diffusion of the Si vacancy along the coincidence interface of tetragonal MoSi2(110) with bcc Ta(110) (matched at 3:7 surface cells, rotated by 24.7°, Ta strained by 1.4% and -3.1%) was studied in GGA-PBEsol (remark: the same calculation in r2SCAN missed its lab check; an idealized interface), where its migration energy along [-111] equals 0.80 eV, its activation energy for in-plane migration normal to [-111] equals 0.80 eV, its minimum migration barrier over directions, relative to the bulk value equals 0.21 eV and its migration barrier in the easiest direction minus the bulk's, plus the segregation energy equals -0.35 eV.

the reaction Ru(acac)* → Ru* + acac* on Al-terminated RuAl(100) (acac: acetylacetonate) was studied in RPBE//rev-vdW-DF2 (remark: this method puts whole depositions too far uphill), where its energy of reaction with all species adsorbed separately equals 0.25 eV.

the aqueous oxidation of the Si-B bond of SiH2(OH)-BH3⁻ (a cluster model of boron-doped silicon) by peracetic acid (one-step oxidation pathway at c_etchant = 1 M, model with 3 additional explicit H₂O) was studied in ωB97M-V/SMD//B3LYP-D4 (remark: this method missed its lab check), where its Gibbs free energy of the reactant complex relative to the separated reactants at 25 °C equals 18.0 kJ/mol, its Gibbs energy of activation Δ‡G at 25 °C referenced to the separated reactants (Si–O and B–O bond making, Si–B and O–O bond breaking) equals 106.9 kJ/mol and its G(product complex) − G(separated reactants) at 25 °C equals -480.5 kJ/mol.

Within r2SCAN+rVV10, MeNH2 adsorbed on Si(100)-(2×1), with one OH and one H on each dimer, and every OH on the same side of the row (coverage 0.85 per nm², intact) is found to have a shortest hydrogen bond donated by surface O-H groups, H···N distance of 1.59 angstrom, a largest C-H bond length change, adsorbed minus free molecule of -0.008 angstrom, a largest N-H bond length change, adsorbed minus free molecule of 0.007 angstrom and a largest C-N bond length change, adsorbed minus free molecule of 0.005 angstrom.